Calculated properties

transition-state theory with Eckart tunneling on PW6B95-D3(BJ)//ωB97X-D3(BJ) run on vapor-phase ligand metathesis of SiHCl3 with BCl3 giving SiCl4 and BHCl2 (remark: not checked against measurements) finished: log10 k at 100 °C (high-pressure limit, k in cm³ molecule⁻¹ s⁻¹) = -30.3, log10 k at 200 °C (high-pressure limit, k in cm³ molecule⁻¹ s⁻¹) = -27.0, log10 k at 300 °C (high-pressure limit, k in cm³ molecule⁻¹ s⁻¹) = -24.8, log10 k at 400 °C (high-pressure limit, k in cm³ molecule⁻¹ s⁻¹) = -23.2
PBE0-D3(BJ) on r2SCAN+rVV10 geometries run on amorphous phase of HfAl2O5, reaction Al-O + NH3 → Al-NH2 + H-O of one molecule with one Al-O bond, at a representative 1.79 Å Al–O bond, with the attacked Al coordinated by 4 O, and the leaving O by 1 Al and 2 Hf at 120° and 128° to that bond (remark: not checked against measurements; a learned potential made the glass; other bonds change too; the search is unsure in glasses with a metal) finished: pre-reaction complex (PRC) formation energy from the free gas molecule and the empty glass host = -0.10 eV
r2SCAN+rVV10 run on Ru(EtCp)2 adsorbed on β-Si3N4(0001) with 6.0 F and 6.0 NH per nm², adsorbed without dissociation, 0.67/nm² finished: shortest nonbonded distance from H of the adsorbed species to F of the substrate surface = 2.38 Å
HSE06 run on wurtzite GaN (P63mc), As on N's site, charge +1, spin 1/2, about C1 symmetry, nucleus: Ga with 3 N at 1.90 to 1.91 Å and 1 As at 2.36 Å, 2.36 Å from the atom with the most spin finished: ⁶⁹Ga quadrupolar coupling constant CQ = 49.3 MHz, EFG asymmetry parameter η = 0.14, Voronoi atomic spin population ρ = 0.074 electrons, Ns↑ − Ns↓ in the atom's PAW sphere = -0.004 electrons, PAW-sphere p spin population of the atom = 0.041 electrons, d-projected spin magnetization within the atom's PAW sphere = 0.020 electrons
ωB97M-V/C-PCM//B3LYP-D4 run on aqueous cleavage of the Ga-N bond of [Ga(OH)3-NH2]⁻ (a cluster model of GaN in an alkali) by acid hydrolysis with H3O⁺, hydrolytic pathway, 1 M etchant, 3 added explicit waters (remark: this method missed its lab check; the metal has fewer neighbors than in many solids, so may react far more easily than its film; the metal may hold too few waters; ωB97M-V's barriers on metals are below measured ones) finished: activation free energy at 25 °C (largest rise from the reactants or any earlier minimum) = 34.3 kJ mol⁻¹, log10 of the reaction rate per bond in 1/s from the Eyring equation at 25 °C with 1 M etchant = 6.8
r2SCAN run on 3C-SiC, Sr on the C site, q = +4 finished: off-centre shift of strontium relative to the lattice site = 0.00 Å
PBEsol on r2SCAN geometries run on Pt (Fm-3m), sulfur on a platinum site at a coherent twin boundary (CTB) on (111) (remark: not checked against measurements; a lower structure may be missing) finished: E_seg at the site nearest the fault plane, negative for binding = -0.106 eV
r2SCAN-D4//ωB97X-D3(BJ) run on gaseous MoHCl2, name: dichlorohydridomolybdenum (remark: not checked against measurements) finished: vertical ionization energy = 8.80 eV, adiabatic ionization potential = 8.65 eV, electron affinity (vertical) = 1.72 eV, EA_adiab = 2.33 eV, first VDE of the corresponding monoanion = 2.81 eV
r2SCAN run on fcc Cu, migration of the In_Cu–V_Cu pair, path: the lowest for long-range travel (remark: the same calculation in PBEsol missed its lab check) finished: lowest principal component of the activation elastic dipole tensor, transition state minus the orientation average of the ground state (positive if the crystal expands) = -1.1 eV, intermediate principal component of the activation elastic dipole, saddle point minus orientation-averaged ground state (positive if it expands the crystal) = 0.8 eV, maximum eigenvalue of the elastic dipole difference P_saddle − ⟨Pgs⟩, with ⟨ ⟩ the average over orientations (positive = expansive) = 6.0 eV
r2SCAN+rVV10 run on Ru(0001) clean surface, reaction Cl* + SiH3* → SiH3Cl (ligand's removal by a reducing agent's fragment; following SiH3Cl → SiH3* + Cl*; the grafted Si is bonded to three Ru of the surface), 1.01 nm² supercell (remark: other bonds change too) finished: d(Si–Cl) at the TS (bond formed) = 2.67 Å, TS bond length r(Si–Ru), shortest of 3 bonds broken in the reaction = 2.30 Å, TS bond length r(Si–Ru), longest of 3 bonds broken in the reaction = 2.70 Å, TS bond length r(Cl–Ru), shortest of 3 bonds broken in the reaction = 2.39 Å, TS bond length r(Cl–Ru), longest of 3 bonds broken in the reaction = 3.69 Å, TS bond length of the shorter of the two H–Ru bonds that are cleaved = 1.80 Å
rev-vdW-DF2 run on SiH2OC(CH3)(CHC(CH3)(O)) adsorbed on Co(0001) finished: q_Bader(ads) = -0.64 e, work function change upon adsorption at one adsorbate per 0.85 nm² = -0.77 eV, wavenumber of the stiffest harmonic adsorbate mode = 3089 cm^-1
PBEsol (partly with r2SCAN force constants) + T-matrix and Boltzmann transport run on diamond-cubic Ge (Fd-3m), C interstitial defect, q = +1, 1 unpaired spin, defect density 1e20 cm⁻³, without phonon-carrier scattering (remark: the same calculation in r2SCAN missed its lab check on dopants that give free carriers; leaves out scattering by the defect's spin or reorientation; rough, as its electronic state depends on the k-points; the host's gap nearly or wholly closes in this functional; the force constants are rough; sensitive to a small gap between the defect's levels) finished: LTC at 300 K with a 20 nm boundary MFP = 5.62 W/(m·K), LTC at 300 K with a 100 nm boundary MFP = 9.88 W/(m·K), LTC at 300 K with a 1000 nm boundary MFP = 15.3 W/(m·K)
rev-vdW-DF2//r2SCAN+rVV10 run on clean Mo(110) surface, reaction MoCl5 → MoCl4* + Cl* at a full inhibitor layer of 3-hexyne (bound by hexyne → C6H9* + ½ H2; 3.3 per nm²), less one molecule per cell,, surface cell area 1.54 nm² (remark: not checked against measurements; other bonds change too) finished: ΔE_rxn (separated reactants → adsorbed products) = -4.90 eV
r2SCAN+rVV10 + spin-orbit coupling run on Si on Mo's site in free-standing monolayer 2H-MoSe2 (remark: such values missed their lab check) finished: trap level Et − Ev (+1/0) = -0.16 eV, trap depth Ec − Et (+1/0) = 1.62 eV, ε(+1/0) − E_vac = -5.64 eV, trap level Et − Ev (0/−1) = 0.85 eV, trap depth Ec − Et (0/−1) = 0.61 eV, ε(0/-1) − E_vac = -4.63 eV
transition-state theory on optB88-vdW//r2SCAN+rVV10 run on clean W(110) surface, reaction Hf(MeCp)2Me(OMe) → C14H19HfO* + H* (by C-H scission; Hf(MeCp)2Me(OMe) = methoxo(methyl)bis(methylcyclopentadienyl)hafnium) at a full inhibitor layer of 3-hexyne (bound by hexyne → C6H9* + ½ H2; 3.4 per nm²), 1.48 nm² periodic slab, gas held at 10 Pa (remark: not checked against measurements; a product has no bond to the surface, and might desorb; assumes that the H is carried off; with estimated vibrations) finished: log10 of the net turnover frequency in s⁻¹ at 150 °C, neglecting competing reactions = -15.6, log10 of the net turnover frequency in s⁻¹ at 250 °C, neglecting competing reactions = -13.5, log10 of the net turnover frequency in s⁻¹ at 350 °C, neglecting competing reactions = -12.0
PBE0-D3(BJ)//ωB97X-D3(BJ) run on Al(NCO) + Cl⁻ channel of DEA to gaseous AlCl(NCO) (remark: not checked against measurements) finished: thermodynamic threshold energy at 0 K = -0.35 eV
ωB97M-V//ωB97X-D3(BJ) run on the gas-phase dissociation ZrClI⁺ → ZrCl + I⁺ (remark: not checked against measurements; includes a large, rough spin-orbit shift; a ground state's spin is unsure) finished: dissociation energy at 0 K = 7.01 eV
harmonic transition-state theory on RPBE//rev-vdW-DF2 run on reaction TiI4* + Si* → TiI3* + SiI* on Si/Ti-terminated C54-TiSi2(131) (axes a < b < c) (remark: the surface itself rearranges; close to its periodic image, so may depend on the cell's size) finished: log10 of the reverse reaction rate per site in s⁻¹ at unit coverages and 300 °C = 6.8
PBEsol run on wurtzite GaN with Be on 8.33% of the cation sites and Si on 8.33% of the cation sites, stress-free, one quasi-random Ga40Be4Si4N48 cell (remark: not checked against measurements) finished: √(C33^D/ρ) = 8.19 km/s
transition-state theory on HSE06-D3(BJ)//r2SCAN+rVV10 run on (0001) surface of wurtzite CoO bearing 5.7 bridging OH groups per square nanometre, representing cobalt native oxide, reaction MoOF4 → MoOF3* + F*, 1.40 nm² periodic slab, gas held at 10 Pa (remark: r2SCAN+rVV10 missed its lab check on sticking probabilities; a higher saddle may lie on the way; other bonds change too) finished: log10 of the back-reaction rate constant in s⁻¹ at 250 °C = 8.6
HSE06 run on V_O–N complex near the a-SiO2/a-InGaZnO4 interface, model 2, 2.3 angstroms inside the InGaZnO4 (amorphous) from interface 1 (remark: one site in one model) finished: net spin polarization N↑ − N↓ in charge state +3 = 2 Bohr magnetons, shortest bond distance from the N atom, to a neighbouring O, charge state +3 = 1.231 Å, IAO charge on the nitrogen atom (q = +3) = -0.18 e, Hirshfeld spin population of the most spin-polarized atom, N, charge state +3 = 1.02 Bohr magnetons
harmonic transition-state theory on rev-vdW-DF2 run on SiH2OH(a) → SiHOH(a) + H(a) on the Si-terminated (110) face of Mo3Si (remark: this method missed its lab check on barriers) finished: decadic logarithm of the forward rate coefficient in s⁻¹ at 200 °C = 11.9, decadic logarithm of the forward rate coefficient in s⁻¹ at 300 °C = 12.2, decadic logarithm of the forward rate coefficient in s⁻¹ at 400 °C = 12.3
LC-ωPBE-D3(BJ)/SMD//B3LYP-D4 run on H3PO4-induced Si–O scission of Si(NH2)2(OH)-OSiH3 (SiON cluster model) in water, plus 3 explicit H2O, etchant conc. 1 M, proceeding associatively on a path other than the lowest found (remark: this method missed its lab check) finished: activation free energy at 25 °C (largest rise from the reactants or any earlier minimum) = 84.4 kJ mol⁻¹
HSE06 run on polar orthorhombic (Pca21) HfO2 with Al on 12.5% of the cation sites and compensating vacancies on 3.12% of the O sites, with the dopants filling adjacent cation planes in turn, normal to the polar phase's c axis, stress-free, Hf28Al4O62 cell (remark: not checked against measurements) finished: a = 5.249 Å, b = 5.004 Å, lattice constant c = 5.032 Å